Calculated properties

HoRh3B (space group Pm-3m) was studied in DFT-r2SCAN (remark: metallic, and in good metals electrons carry most of the heat), where its Pugh ratio (K/G) equals 2.08, its compressional wave velocity equals 5.40 km/s, its v$_t$ equals 2.93 km/s, its average elastic wave velocity v$_m$ equals 3.26 km/s, its Debye temperature (Θ$_D$) equals 400 K and its minimum lattice thermal conductivity equals 1.1 W/(m·K). Within DFT-r2SCAN, CuCaO$_2$ (space group Cmmm, No. 65) is found to have a Pugh ratio (K/G) of 2.96, a compressional wave velocity of 6.21 km/s, a v$_t$ of 3.00 km/s, an average elastic wave velocity v$_m$ of 3.37 km/s, a Debye temperature (Θ$_D$) of 442 K and a minimum lattice thermal conductivity of 1.3 W/(m·K). Within DFT-r2SCAN, SnZn$_2$Au$_2$ (space group I4/mmm, No. 139) (remark: metallic, and in good metals electrons carry most of the heat) is found to have a Pugh ratio (K/G) of 5.38, a compressional wave velocity of 3.20 km/s, a v$_t$ of 1.24 km/s, an average elastic wave velocity v$_m$ of 1.40 km/s, a Debye temperature (Θ$_D$) of 157 K and a minimum lattice thermal conductivity of 0.45 W/(m·K). BiSnGaSr$_2$ (space group Pmmn, No. 59) was studied in r²SCAN+rVV10 (remark: metallic, and in good metals electrons carry most of the heat), where its Pugh ratio (K/G) equals 2.14, its compressional wave velocity equals 3.16 km/s, its v$_t$ equals 1.70 km/s, its average elastic wave velocity v$_m$ equals 1.90 km/s, its Debye temperature (Θ$_D$) equals 176 K and its minimum lattice thermal conductivity equals 0.36 W/(m·K).